Computed values

## tetragonal Li4OCl2 (space group I4/mmm, no. 139)
LDA results
Hill-averaged shear modulus G_H: 31.87 GPa
Hill-averaged Young's modulus: 79.04 GPa
elastic tensor component C11: 97.08 GPa
elastic tensor component C12: 24.08 GPa
elastic tensor component C13: 31.67 GPa

## rhombohedral Zn7S6Se (space group R3m, no. 160)
PET-OMAD-S+D3(BJ) (machine-learned potential) results
Hill-averaged shear modulus G_H: 32.35 GPa
Hill-averaged Young's modulus: 85.42 GPa
elastic tensor component C11: 131.9 GPa
elastic tensor component C12: 57.09 GPa
elastic tensor component C13: 48.38 GPa
elastic tensor component C33: 141.2 GPa

## trigonal AlGa3As2Sb2 (space group P3m1, no. 156)
PET-MAD-S 1.6 (machine-learned potential) results
Hill-averaged shear modulus G_H: 35.15 GPa
Hill-averaged Young's modulus: 87.79 GPa
elastic tensor component C11: 107.9 GPa
elastic tensor component C12: 38.73 GPa
elastic tensor component C13: 25.37 GPa
elastic tensor component C33: 129.9 GPa

## rhombohedral Al3Ga3InP7 (space group R3m, no. 160)
PET-OMAD-S (machine-learned potential) results
Hill-averaged shear modulus G_H: 40.90 GPa
Hill-averaged Young's modulus: 104.4 GPa
elastic tensor component C11: 139.9 GPa
elastic tensor component C12: 49.83 GPa
elastic tensor component C13: 41.51 GPa
elastic tensor component C33: 153.6 GPa

## triclinic Ga3AlY4O12 (space group P-1, no. 2)
MACE-MPA-0+D3(BJ) (machine-learned potential) results
Hill-averaged shear modulus G_H: 92.99 GPa
Hill-averaged Young's modulus: 240.1 GPa
ω_max(Γ) of the simulation cell: 675.2 cm⁻¹
excess enthalpy over a mechanical mixture of Pnma YGaO3 and Pnma YAlO3: 4.925 meV/atom
Voigt-Reuss-Hill Poisson ratio ν_VRH: 0.291
longitudinal sound speed in the polycrystalline material: 7.286 km s⁻¹

## trigonal BeMg7Se8 (space group P3m1, no. 156)
PET-OMat-S+D3(BJ) (machine-learned potential) results
Hill-averaged shear modulus G_H: 16.07 GPa
Hill-averaged Young's modulus: 43.72 GPa
ω_max(Γ) of the simulation cell: 461.4 cm⁻¹
excess enthalpy over a mechanical mixture of P63mc MgSe and P63mc BeSe: 24.55 meV/atom
Voigt-Reuss-Hill Poisson ratio ν_VRH: 0.360
longitudinal sound speed in the polycrystalline material: 4.632 km s⁻¹

## TiRu3 (space group P63/mmc)
MACE-MPA-0 (machine-learned potential) results
Hill-averaged shear modulus G_H: 65.52 GPa
Hill-averaged Young's modulus: 180.4 GPa
elastic tensor component C11: 327.6 GPa
elastic tensor component C12: 209.5 GPa
elastic tensor component C13: 183.1 GPa
elastic tensor component C33: 390.2 GPa

## cubic Ta2HfO7 (space group Pa-3, no. 205)
PET-OMAD-S+D3(BJ) (machine-learned potential) results
Hill-averaged shear modulus G_H: 24.64 GPa
Hill-averaged Young's modulus: 62.44 GPa
elastic tensor component C11: 90.59 GPa
elastic tensor component C12: 21.75 GPa
elastic tensor component C44: 19.65 GPa
Voigt-Reuss-Hill Poisson ratio ν_VRH: 0.267

## cubic ZrBa6Se2S6 (space group Fm-3m, no. 225)
PET-OMAD-S+D3(BJ) (machine-learned potential) results
Hill-averaged shear modulus G_H: 23.94 GPa
Hill-averaged Young's modulus: 60.64 GPa
elastic tensor component C11: 101.1 GPa
elastic tensor component C12: 14.46 GPa
elastic tensor component C44: 15.73 GPa
ω_max(Γ) of the simulation cell: 278.4 cm⁻¹

## monoclinic AlCdLiTe3 (space group Cm, no. 8)
PBEsol results
Hill-averaged shear modulus G_H: 12.63 GPa
Hill-averaged Young's modulus: 33.48 GPa
Voigt-Reuss-Hill Poisson ratio ν_VRH: 0.326
longitudinal sound speed in the polycrystalline material: 3.206 km s⁻¹
shear sound speed (polycrystalline): 1.631 km s⁻¹

## Bi8PdRh3 (space group C2/m)
PET-MAD-S 1.6 (machine-learned potential) results
Hill-averaged shear modulus G_H: 8.08 GPa
Hill-averaged Young's modulus: 22.64 GPa
ω_max(Γ) of the simulation cell: 127.1 cm⁻¹
Voigt-Reuss-Hill Poisson ratio ν_VRH: 0.402
longitudinal sound speed in the polycrystalline material: 2.068 km s⁻¹
shear sound speed (polycrystalline): 0.839 km s⁻¹

## triclinic Au4Se4BrCl3 (space group P1, no. 1)
HSE06+D3(BJ) results
Hill-averaged shear modulus G_H: 11.34 GPa
Hill-averaged Young's modulus: 29.61 GPa
ω_max(Γ) of the simulation cell: 360.5 cm⁻¹
excess enthalpy over a mechanical mixture of P-1 AuSeCl and P-1 AuSeBr: 0.688 meV/atom
Voigt-Reuss-Hill Poisson ratio ν_VRH: 0.305
longitudinal sound speed in the polycrystalline material: 2.416 km s⁻¹

## cubic ZnNi4Yb (space group F-43m, no. 216)
PBEsol results
Hill-averaged shear modulus G_H: 66.37 GPa
Hill-averaged Young's modulus: 173.8 GPa
elastic tensor component C11: 225.7 GPa
elastic tensor component C12: 115.1 GPa
elastic tensor component C44: 74.97 GPa
maximum spin magnetic moment on a single atom: 0.202 Bohr magnetons

## YLu3Zn2In2 (space group P-4m2)
PET-OMat-S (machine-learned potential) results
Hill-averaged shear modulus G_H: 27.34 GPa
Hill-averaged Young's modulus: 71.47 GPa
ω_max(Γ) of the simulation cell: 169.9 cm⁻¹
excess enthalpy over a mechanical mixture of Fm-3m Y2ZnIn and Fm-3m Lu2ZnIn: 1.169 meV/atom
Voigt-Reuss-Hill Poisson ratio ν_VRH: 0.307
longitudinal sound speed in the polycrystalline material: 3.390 km s⁻¹

## ZnTlInSnP4 (space group I-4)
MACE-MPA-0 (machine-learned potential) results
Hill-averaged shear modulus G_H: 25.37 GPa
Hill-averaged Young's modulus: 67.45 GPa
ω_max(Γ) of the simulation cell: 322.1 cm⁻¹
excess enthalpy over a mechanical mixture of I-42m ZnIn2SnP4 and I-42m ZnTl2SnP4: -3.957 meV/atom
Voigt-Reuss-Hill Poisson ratio ν_VRH: 0.330
longitudinal sound speed in the polycrystalline material: 4.397 km s⁻¹

## orthorhombic Al6CuAg (space group Cmmm, no. 65)
PET-OMAD-S (machine-learned potential) results
Hill-averaged shear modulus G_H: 32.82 GPa
Hill-averaged Young's modulus: 87.17 GPa
Voigt-Reuss-Hill Poisson ratio ν_VRH: 0.328
longitudinal sound speed in the polycrystalline material: 5.341 km s⁻¹
shear sound speed (polycrystalline): 2.702 km s⁻¹
elastic Debye temperature θ_D: 362.6 K

## orthorhombic ZnSr2O3 (space group Imm2, no. 44)
PBEsol results
Hill-averaged shear modulus G_H: 44.61 GPa
Hill-averaged Young's modulus: 115.5 GPa
Voigt-Reuss-Hill Poisson ratio ν_VRH: 0.294
longitudinal sound speed in the polycrystalline material: 5.326 km s⁻¹
shear sound speed (polycrystalline): 2.877 km s⁻¹
elastic Debye temperature θ_D: 389.2 K

## monoclinic PbSn3F4Br4 (space group Cm, no. 8)
rVV10 results
Hill-averaged shear modulus G_H: 8.50 GPa
Hill-averaged Young's modulus: 22.56 GPa
ω_max(Γ) of the simulation cell: 323.1 cm⁻¹
excess enthalpy over a mechanical mixture of P21/m SnFBr and P21/m PbFBr: -1.600 meV/atom
Voigt-Reuss-Hill Poisson ratio ν_VRH: 0.327
longitudinal sound speed in the polycrystalline material: 2.561 km s⁻¹

## rhombohedral KHCl2 (space group R-3m, no. 166)
PBEsol results
Hill-averaged shear modulus G_H: 2.20 GPa
Hill-averaged Young's modulus: 6.24 GPa
elastic tensor component C11: 14.40 GPa
elastic tensor component C12: 9.41 GPa
elastic tensor component C13: 10.88 GPa

## triclinic AlSb3Nb4O16 (space group P1, no. 1)
MACE-MPA-0 (machine-learned potential) results
Hill-averaged shear modulus G_H: 20.89 GPa
Hill-averaged Young's modulus: 47.86 GPa
Voigt-Reuss-Hill Poisson ratio ν_VRH: 0.145
longitudinal sound speed in the polycrystalline material: 3.320 km s⁻¹
shear sound speed (polycrystalline): 2.139 km s⁻¹
elastic Debye temperature θ_D: 280.7 K

## LiFeZrSnO6 (space group R3)
MACE-MPA-0 (machine-learned potential) results
remark: not the ground state
Hill-averaged shear modulus G_H: 59.32 GPa
Hill-averaged Young's modulus: 154.2 GPa
elastic tensor component C11: 223.4 GPa
elastic tensor component C12: 103.4 GPa
elastic tensor component C13: 73.39 GPa
elastic tensor component C33: 210.0 GPa

## Lu2ScInN4 (space group P4/mmm)
PBEsol results
Hill-averaged shear modulus G_H: 134.2 GPa
Hill-averaged Young's modulus: 324.8 GPa
elastic tensor component C11: 359.6 GPa
elastic tensor component C12: 99.44 GPa
elastic tensor component C13: 98.31 GPa
elastic tensor component C33: 367.6 GPa

## monoclinic ZnBa2O2Cl2 (space group C2/m, no. 12)
SevenNet-l3i5 (machine-learned potential) results
Hill-averaged shear modulus G_H: 13.97 GPa
Hill-averaged Young's modulus: 36.89 GPa
Voigt-Reuss-Hill Poisson ratio ν_VRH: 0.320
longitudinal sound speed in the polycrystalline material: 3.521 km s⁻¹
shear sound speed (polycrystalline): 1.810 km s⁻¹
elastic Debye temperature θ_D: 207.4 K

## tetragonal CdMg2N2 (space group I4/mmm, no. 139)
PET-OMat-S (machine-learned potential) results
Hill-averaged shear modulus G_H: 37.16 GPa
Hill-averaged Young's modulus: 98.99 GPa
elastic tensor component C11: 207.1 GPa
elastic tensor component C12: 13.17 GPa
elastic tensor component C13: 39.14 GPa
elastic tensor component C33: 311.6 GPa